Simulation summary

- ZnSiN2 [P3m1]: HSE06@PBE calculated VBM–CBM gap 2.25 eV